crystal	symmetry	case	method	remark	result
BaMgPt2In	I-4m2, tetragonal	-	SCAN	-	cell volume per atom 23.0 Å³/atom
BaAgGa3	I4mm, tetragonal	(001) plane strained biaxially by +2.4%	r2SCAN+D3(BJ)	doubtful	N(E) within ~0.2 eV of E_F 0.411 states/eV per atom; strain energy 5.598 meV atom⁻¹
hafnium monosilicide	F-43m, cubic	-	r²SCAN	-	energy difference ΔE with respect to the Cmcm phase 1317 meV atom⁻¹
Ba2CaB2SeS5	Cm	-	r²SCAN	-	CBM effective mass 0.91 m_e